Simulation summary

Q: What does DFT (r2SCAN) give for AlP (F-43m) with Zn on 1.56% of the Al sites (3.8×10²⁰ cm⁻³) (periodic array of neutral dopants, at the undoped r2SCAN lattice, no spin-orbit coupling) (remark: the same calculation in HSE06 missed its lab check)?
A: The optical (conductivity) effective mass of holes is 0.704 m_0 and the bare plasma energy is 0.863 eV.

Task: estimate the HSE06 on r2SCAN geometries result for Zn-doped GaP (F-43m, 7.7×10²⁰ cm⁻³, 3.12% of Ga sites substituted) (periodically repeated neutral dopants, lattice constants fixed at the undoped r2SCAN values, no SOC) (remark: this method missed its lab check).
Answer: optical (conductivity) effective mass of holes 0.452 m_0 and bare plasma energy 1.53 eV

Q: What does DFT (r2SCAN) give for Cd-doped AlAs (F-43m, 6.8×10²⁰ cm⁻³, 3.12% of Al sites substituted) (periodically repeated neutral dopants, lattice constants fixed at the undoped r2SCAN values, no SOC) (remark: the same calculation in HSE06 missed its lab check; the mass is rough, as the band is strongly mixed)?
A: The optical (conductivity) effective mass of holes is 0.573 m_0 and the bare plasma energy is 1.28 eV.

Task: estimate the HSE06 on r2SCAN geometries result for Ge-doped BAs (F-43m, 6.25% of As sites substituted, 2.3×10²¹ cm⁻³) (periodically repeated neutral dopants, lattice constants fixed at the undoped r2SCAN values, no SOC) (remark: this method missed its lab check).
Answer: optical (conductivity) effective mass of holes 0.377 m_0 and bare plasma energy 2.89 eV

Q: What does TASK on r2SCAN geometries give for Cd-doped AlSb (F-43m, 6.25% of Al sites substituted, 1.1×10²¹ cm⁻³) (ordered neutral dopants, r2SCAN+rVV10 lattice parameters of the pristine host, spin-orbit coupling neglected) (remark: the same calculation in HSE06 missed its lab check)?
A: The optical (conductivity) effective mass of holes is 0.446 m_0 and the bare plasma energy is 1.82 eV.

Task: estimate the DFT (r2SCAN) result for C-doped InSb (F-43m, 4.5×10²⁰ cm⁻³, 3.12% of Sb sites substituted) (ordered neutral dopants, r2SCAN+rVV10 lattice parameters of the pristine host, spin-orbit coupling neglected) (remark: the same calculation in HSE06 missed its lab check).
Answer: optical (conductivity) effective mass of holes 0.389 m_0 and bare plasma energy 1.26 eV

Q: What does LAK on r2SCAN geometries give for Be-doped AlP (F-43m, 6.25% of Al sites substituted, 1.5×10²¹ cm⁻³) (periodically repeated neutral dopants, lattice constants fixed at the undoped r2SCAN values, no SOC) (remark: the same calculation in HSE06 missed its lab check)?
A: The optical (conductivity) effective mass of holes is 0.685 m_0 and the bare plasma energy is 1.75 eV.